DFT results

Formula & Symmetry & Case & Theory & Remark & Result \\
\hline
surface-bound Zn(C2H5)(acac) on Rh(111) & - & acac: acetylacetonate & rev-vdW-DF2 & this method missed its lab check & binding energy to the surface (negative if bound) -2.36 eV; formation energy (reference phases: Zn(s), CH4(g), H2O(g), H2(g)) 4.61 eV \\
Ru(tmm)(CO)3 adsorbed on Ru(0001) precovered with 5.0 O per nm² & - & 1.59 nm² cell, tmm: trimethylenemethane & r2SCAN+rVV10//rev-vdW-DF2 & the same calculation in rev-vdW-DF2 missed its lab check on clean surfaces; an adsorbed state may be short-lived & ΔE_ads relative to the clean surface (positive = weaker adsorption) 0.91 eV \\
wurtzite GaN & P6_3mc & rhodium at an interstitial site, net spin 1 μB at charge 0 and 0 μB at charge -1, in a metastable form at charge 0 & DD-r2SCAN & such values missed their lab check & structural relaxation energy of the q = 0 state from the atomic positions of the q = -1 state 0.59 eV; Huang–Rhys factor in charge state 0, starting from the geometry of charge state -1 11; effective phonon energy at charge 0, 0/-1 configuration coordinate 45 meV; structural relaxation energy of the q = -1 state from the atomic positions of the q = 0 state 0.56 eV; Huang–Rhys factor in charge state -1, starting from the geometry of charge state 0 11; effective phonon energy at charge -1, 0/-1 configuration coordinate 44 meV \\
dissociation of VO(OH)3 into V(OH)3 and O in the gas phase & - & - & ωB97M-V//ωB97X-D3(BJ) & not checked against measurements; unsure, as CCSD(T) disagrees & ΔE_diss(0 K) 5.68 eV \\